An atomically thin sheet of MoSSe (biaxially strained in plane by +1%) was studied in HSE06@PBE, where its calculated minimum direct energy gap equals 1.907 eV. cubic K$_{2}$SnBr$_{6}$ (Fm-3m) was studied in PBE0@PBE, where its calculated minimum direct energy gap equals 2.893 eV. GeBi$_{3}$SbSe$_{7}$ (P3m1) was studied in r2SCAN+rVV10, where its calculated minimum direct energy gap equals 0.502 eV. Within PBE, BaMgTi$_{2}$O$_{6}$ (Amm2) is found to have a calculated minimum direct energy gap of 3.228 eV.